Calculated properties

tetragonal BaSrZrTaO6 (P4/nmm, no. 129), strained +0.75% in shear between [001] and [110] by HSE06 => average DOS within approximately ±0.4 eV of the Fermi level 0.173 states/eV per atom, strain energy Es 0.179 meV atom⁻¹, shear stress 0.540 GPa
Sc6Bi2SbTe3 (C2/m) by r2SCAN+SOC => average DOS within approximately ±0.4 eV of the Fermi level 0.580 states/eV per atom
orthorhombic MoNbS4 (Pmmn, no. 59) by HSE06+D3(BJ) => average DOS within approximately ±0.4 eV of the Fermi level 0.322 states/eV per atom
cubic Zr4Ir3RhPt4Zn4 (P-43m, no. 215) by PBEsol => average DOS within approximately ±0.4 eV of the Fermi level 0.555 states/eV per atom
monoclinic Ru4Rh2NiAl7 (C2/m, no. 12), pressurized to 6 GPa by r2SCAN => average DOS within approximately ±0.4 eV of the Fermi level 0.274 states/eV per atom
tetragonal Mn14CrCo (P4/mmm, no. 123), pressurized to 12 GPa by r2SCAN => average DOS within approximately ±0.4 eV of the Fermi level 1.270 states/eV per atom
Ir4PtNi (Pm) by r2SCAN => average DOS within approximately ±0.4 eV of the Fermi level 1.247 states/eV per atom, electron spin polarization in an energy window around EF -11.71 %, highest spin magnetic moment among all atomic sites 0.940 μB
hexagonal NbW3S4Se4 (P-6m2, no. 187), -2% isotropic strain within the (0001) plane by TM => average DOS within approximately ±0.4 eV of the Fermi level 0.253 states/eV per atom
trigonal Ta2VSnSe8 (P3m1, no. 156), -2% [11-20] uniaxial strain by r2SCAN+rVV10 => average DOS within approximately ±0.4 eV of the Fermi level 0.417 states/eV per atom, electron spin polarization in an energy window around EF 30.83 %, highest spin magnetic moment among all atomic sites 1.454 μB, strain energy Es 2.823 meV atom⁻¹, uniaxial tensile stress (negative in compression) -2.295 GPa
trigonal Ti9Al3C2N (P-3m1, no. 164), -2.4% isotropic strain within the (10-10) plane by rMS-RPBEl => average DOS within approximately ±0.4 eV of the Fermi level 0.708 states/eV per atom
tetragonal Y6CuAuAl4 (I4/mmm, no. 139), keeping the Sc6CuAuAl4 lattice by r2SCAN+rVV10 => average DOS within approximately ±0.4 eV of the Fermi level 0.518 states/eV per atom
Mo3InC2 (P63/mmc) by AM05 => average DOS within approximately ±0.4 eV of the Fermi level 0.687 states/eV per atom
trigonal ordered NbMoS3.5Se0.5 (P3m1, no. 156) by r2SCAN+D3(BJ) => average DOS within approximately ±0.4 eV of the Fermi level 0.360 states/eV per atom
rhombohedral Ti3Nb2V2N7 (R3m, no. 160), pressurized to 5 GPa by LAK => average DOS within approximately ±0.4 eV of the Fermi level 0.553 states/eV per atom
trigonal ordered TiReS1.5Te2.5 (P3m1, no. 156) by HSE06 => average DOS within approximately ±0.4 eV of the Fermi level 0.311 states/eV per atom, electron spin polarization in an energy window around EF 35.74 %
trigonal PtZr3Se6Te2 (P3m1, no. 156), pressurized to 4.5 GPa by LDA (VWN) => average DOS within approximately ±0.4 eV of the Fermi level 0.288 states/eV per atom